Computed values

Q: What does r²SCAN+rVV10 give for octafluorocyclobutane adsorbed on hydroxylated wurtzite ZnO(0001), with 5.6 bridging OH per nm² (undissociated, 0.92 molecules/nm²) (remark: the slab has an unscreened polarization field)?
A: The shortest nonbonded F···Zn distance between adsorbate F and surface Zn is 2.81 Å.